| formula | case | functional | remark | result |
|---|---|---|---|---|
| Ti-site Be in amorphous TiSi | mean over sites | PBEsol on r2SCAN geometries | not checked against measurements; a learned potential made the glass; only 1 site gave a value; sites were chosen for an easy hop of the host's atom | attractive interaction energy with a neighbouring Ti vacancy (negative if repulsive) -0.47 eV; vacancy-mechanism activation energy referenced to Ti self-diffusion, ΔEm − Eb with Eb positive for attraction -0.20 eV |
| In on Ti's site in amorphous TiSi | mean over sites | RPBE on r2SCAN geometries | not checked against measurements; a learned potential made the glass; some hops differ from the host atom's; sites were chosen for an easy hop of the host's atom | attractive interaction energy with a neighbouring Ti vacancy (negative if repulsive) 0.24 eV |
| Pd on Ti's site in amorphous Ti38B25N37 | mean over sites | DFT (r2SCAN) | not checked against measurements; a learned potential made the glass; some hops differ from the host atom's; sites were chosen for an easy hop of the host's atom | attractive interaction energy with a neighbouring Ti vacancy (negative if repulsive) -0.20 eV; vacancy-mechanism activation energy referenced to Ti self-diffusion, ΔEm − Eb with Eb positive for attraction -0.11 eV |
| Ti-site Li in amorphous Ti47N33O20 | mean over sites | RPBE on r2SCAN geometries | not checked against measurements; a learned potential made the glass; sites were chosen for an easy hop of the host's atom | attractive interaction energy with a neighbouring Ti vacancy (negative if repulsive) -0.32 eV; migration barrier into a neighboring Ti vacancy 0.11 eV; vacancy-mechanism activation energy referenced to Ti self-diffusion, ΔEm − Eb with Eb positive for attraction -0.45 eV |
| In on Ti's site in amorphous Ti38B25N37 | mean over sites | RPBE on r2SCAN geometries | not checked against measurements; a learned potential made the glass; only 1 site gave a value; sites were chosen for an easy hop of the host's atom | attractive interaction energy with a neighbouring Ti vacancy (negative if repulsive) -0.04 eV; vacancy-mechanism activation energy referenced to Ti self-diffusion, ΔEm − Eb with Eb positive for attraction -1.30 eV |